Compound & Space group & Case & Method & Remark & Result \\
\hline
Sb$_2$Se$_2$Te & #166 & isolated sheet, 2 layers & revPBE+D3(BJ) & - & ionization energy 4.89 eV \\
InAlS3 & Cm & - & HSE06@PBE & - & computed band gap 1.93 eV \\
Hf2N2S & P63/mmc & As substituting for S, 1 in 6 & TPSS & doubtful: it includes the strain energy of another functional's geometry & substitution energy 2.80 eV \\
Sb4SeTe5 & C2/m & - & r2SCAN+D3(BJ) & - & volume 31.8 Å³ per atom \\
Ta$_3$Al$_5$ intermetallic & #47 & neutral Al vacancy (site 2 of 4), 32-atom cell & GGA-PBE & - & density of states within about 0.4 eV of the Fermi level 0.478 states/eV per atom \\
AuCu$_3$Sn$_4$ intermetallic & #12 & - & GGA-PBEsol & - & density of states within about 0.2 eV of the Fermi level 0.316 states/eV per atom \\
ScBN2 & C2/m & - & GGA-PBEsol & - & density of states within about 0.2 eV of the Fermi level 0.134 states/eV per atom \\
tetragonal Hf1 Nb1 O6 Sr2 & P4/mmm, tetragonal & - & GGA-PBEsol & - & computed band gap 0.00 eV \\